First-principles data

crystal	system	method	remark	result
vacuum-separated ZrO₂ (011) slab containing 8 cation layers and constructed from the monoclinic structure (space group P21/c)	at +3% biaxial strain, bare	one-shot HSE06 on r²SCAN+rVV10 orbitals and geometries	this method missed its lab check; the k-mesh can miss a band edge	ionisation energy (from the bulk band edge, mean of both faces) 6.92 eV
a free-standing (100) film of 6 cation layers cut from polar orthorhombic (Pca21) Hf0.5Zr0.5O2	polar axis c, Hf and Zr in alternate planes, 1×2 cell, bare, doped with 2 N for O and 1 O vacancy per 51 Å² cell, dopants in the outermost cation layer at the face with the lower vacuum level before doping	one-shot HSE06 on r²SCAN+rVV10 orbitals and geometries	not checked against measurements; the doped film is only metastable; the k-mesh can miss a band edge	ionisation energy (face with the higher vacuum level before doping) 8.00 eV; ionisation energy (face with the lower vacuum level before doping) 7.93 eV; electron affinity (face with the higher vacuum level before doping) 2.98 eV; electron affinity (face with the lower vacuum level before doping) 2.91 eV; calculated band gap (counting any surface states) 5.0 eV
freestanding (001)-oriented HfO₂ thin film 6 cation layers thick, cut from the ferroelectric orthorhombic Pca2_1 phase	polar axis c, 1×2 cell, with 2 × (OH⁻ added on the positive face and H⁺ added on the negative face), doped with 1 Ba for Hf and 1 O vacancy per 52 Å² cell, dopants in the outermost cation layer at the polarization's positive face	one-shot HSE06 on r²SCAN+rVV10 orbitals and geometries	not checked against measurements; sensitive to the arrangement of H; the k-mesh can miss a band edge	ionisation energy (polarization's positive face) 7.47 eV; ionisation energy (polarization's negative face) 6.17 eV; electron affinity (polarization's positive face) 2.63 eV; electron affinity (polarization's negative face) 1.32 eV; calculated band gap (counting any surface states) 4.8 eV
a free-standing (100) film of 6 cation layers cut from non-polar orthorhombic (Pbcn) HfO2	indexed on a 4.9 × 5.7 × 5.2 Å cell, bare	HSE06 on r²SCAN+rVV10 geometries	this method missed its lab check; the k-mesh can miss a band edge	ionisation energy (from the bulk band edge, mean of both faces) 8.87 eV